Simulation summary

theta-Al2O3 (C2/m), F on O's site next to N on O's site, charge -1, spin 1/2, on the O site with 3 Al at a mean 1.83 Å and the O site with 4 Al at a mean 1.93 Å, about C1 symmetry, nucleus: O with 4 Al at 1.80 to 1.98 Å, 1.8 Å from the atom with the most spin | r²SCAN on HSE06 geometries (remark: this charge is never the stable one) | e²qQ/h for ¹⁷O: -0.36 MHz | ∫(ρ↑ − ρ↓) dV over the atom's Voronoi cell: 0.043 electrons
m-hafnium oxide, pair made of scandium replacing hafnium and aluminum replacing hafnium (ScHf–AlHf), charge -1, spin 1/2, about C1 symmetry, nucleus: O with 3 Hf at 2.10 to 2.14 Å and 1 O at 2.16 Å, 2.16 Å from the atom with the most spin | r²SCAN on HSE06 geometries (remark: this charge is never the stable one) | e²qQ/h for ¹⁷O: -4.66 MHz | ∫(ρ↑ − ρ↓) dV over the atom's Voronoi cell: 0.362 electrons